DFT results

[PBEsol on r2SCAN geometries] hexagonal TaN (tantalum mononitride) in P-62m, K dissolved, rich limits set by the pure elements or spontaneous vacancies, ignoring other compounds (remark: the same calculation in r2SCAN missed its lab check; may not be converged with the cell's size; this route is in doubt): equilibrium activation energy for diffusion by the Ta vacancy mechanism, relative to its most stable site (Ta-rich limit) = 7.43 eV, N-rich equilibrium activation enthalpy of diffusion via V_Ta, with its most stable site as the zero of energy = 4.74 eV